{"formula": "HfTi3Si8", "sg": "C222", "xc": "GGA-PBE", "mean Hf–neighbor distance (10 nearest neighbors) [Å]": 2.757}